{"compound": "HfO2", "space_group": "Pca21", "system": "Y on Hf's site next to Zr on Hf's site, charge +1, spin 1, about C1 symmetry, nucleus: Zr with 7 O at 2.03 to 2.26 Å, part of the defect, 4.37 Å from the atom with the most spin", "method": "HSE06 hybrid DFT", "remark": "the isotropic part is numerically unsure by about 3 MHz; the electron may be partly the host's own; the isotropic part lacks core polarization", "principal ⁹¹Zr hyperfine value (smallest in size) [MHz]": 0.08, "principal ⁹¹Zr hyperfine value (middle in size) [MHz]": -0.12, "principal ⁹¹Zr hyperfine value (largest in size) [MHz]": -0.14}
{"compound": "reaction Zr(cyclo[C(CH3)CHCCHCH])(CH3O)(MeCp)(CH3)* → Zr(CH3O)(MeCp)(CH3)* + cyclo[C(CH3)CHCCHCH]* on Al-terminated D023-ZrAl3(110)", "method": "r²SCAN+rVV10//rev-vdW-DF2", "remark": "the same calculation in rev-vdW-DF2 missed its lab check", "activation barrier from the adsorbed reactant [eV]": 0.47}